Within DFT (PBEsol), trigonal Co2RuW2Si4 in P3m1, #156 is found to have a shear modulus (Hill average) of 89.06 GPa, a Young's modulus (Hill average) of 234.9 GPa, an elastic constant C11 of 346.5 GPa, an elastic constant C12 of 170.6 GPa and an elastic constant C13 of 135.8 GPa.
Within PET-OMat-S (machine-learned potential), rock-salt KH is found to have a shear modulus (Hill average) of 10.41 GPa, a Young's modulus (Hill average) of 24.79 GPa, an elastic constant C11 of 28.06 GPa, an elastic constant C12 of 6.04 GPa, an elastic constant C44 of 10.02 GPa and a Poisson's ratio (Hill average) of 0.191.
Within MACE-MPA-0 (machine-learned potential), cubic Cu7Nb in Fm-3m, #225 is found to have a shear modulus (Hill average) of 43.73 GPa, a Young's modulus (Hill average) of 118.5 GPa, an elastic constant C11 of 163.7 GPa, an elastic constant C12 of 122.7 GPa, an elastic constant C44 of 72.18 GPa and a Poisson's ratio (Hill average) of 0.355.
K2VFCl4 in P4/mmm was studied in SevenNet-0 (machine-learned potential), where its shear modulus (Hill average) equals 8.12 GPa, its Young's modulus (Hill average) equals 21.00 GPa, its elastic constant C11 equals 29.96 GPa, its elastic constant C12 equals 5.43 GPa, its elastic constant C13 equals 10.29 GPa and its elastic constant C33 equals 45.36 GPa.